Calculated properties

CrNi₇ in P4/mmm by DFT (PBEsol) -> heat of formation 0.00 eV/atom
Mn₂PdNiSb₂ in R3m, -1% biaxial strain in the (0001) plane by DFT-LDA -> DOS within ~0.2 eV of EF 0.249 states/eV per atom, spin polarisation in the vicinity of the Fermi level 89.41 %, highest spin moment of any atom 3.908 μ_B
InGa₅PSb₅ in P3m1 by vdW-DF2 -> heat of formation -0.15 eV/atom
Co₃Ag₂Cu₂ in Cm, at 5 GPa by r2SCAN meta-GGA -> net magnetization 0.78 μ_B/atom
Si3Ge4 in C2/m, at 4 GPa by DFT (PBEsol) -> hole eff. mass (directional harmonic avg.) 0.149 m0
NbRhPtPd in P4mm by HSE06 hybrid DFT -> DOS within ~0.4 eV of EF 0.579 states/eV per atom
WGaP in C2 by WC -> DOS within ~0.2 eV of EF 0.288 states/eV per atom
FePtPd₁₄ in Amm2 by DFT (PBEsol) -> mean atomic volume 14.5 Å3/atom
C4H10N4S2 in P-1, at 4 GPa by r2SCAN+D3(BJ) -> theoretical band gap 3.46 eV
CSe₂ in Pbcn by DFT-LDA -> mean atomic volume 25.4 Å3/atom
CoGaGe in P4/nmm, -1.2% biaxial strain in the (001) plane by MACE-MPA-0 (machine-learned potential) -> energy difference ΔE with respect to the unstrained lattice 2.734 meV atom⁻¹, average of the two in-plane principal stresses (tension taken as positive) -2.607 GPa
Ti₂MoGe₂Si₄ in C222 by DFT (PBEsol) -> mean atomic volume 14.1 Å3/atom
CuAuIn₃ in P2/m by MACE-MPA-0 (machine-learned potential) -> isotropic shear modulus μ (Hill approximation) 9.43 GPa, modulus of elasticity (Hill average) 26.66 GPa, Voigt-Reuss-Hill Poisson ratio ν_VRH 0.414, polycrystalline longitudinal elastic wave velocity vl 2.659 km s⁻¹, vt (polycrystal) 1.020 km s⁻¹, Debye characteristic temperature from elastic data 122.6 K
chalcopyrite AgAlSe2 in I-42d by DFT (PBEsol) -> effective mass of electrons 0.12 m0
ZrTiPd₂Si₂ in R3m, +1.6% biaxial strain in the (11-20) plane by PET-OMat-S (machine-learned potential) -> energy difference ΔE with respect to the unstrained lattice 6.417 meV atom⁻¹, average of the two in-plane principal stresses (tension taken as positive) 3.539 GPa
GaSb in Cmcm by WC (remark: doubtful: it includes the strain energy of another functional's geometry) -> energy relative to wurtzite 107.5 meV atom⁻¹